Formula  System  Functional  Remark  Co 2p3/2 binding energy (referenced to the Fermi level, calibrated to one measured line) [eV]
bare Co(0001) surface  surface Co atom (bonded to 9 Co, and to Cl of the adsorbate; level with the adsorbate-free surface's top heavy atom; one of 3 alike) beside the adsorbed product of the step WCl5 → WCl4* + Cl*, coverage 1.19 × 10¹⁴ cm⁻²  r2SCAN ΔSCF on r2SCAN+rVV10 geometries  its lab check passed, but had no case like this; the program warned about the relaxation's electronic state; its calibration, in a metal, may not carry over; the product may have lower forms; about the mean of a spin-split line  778.25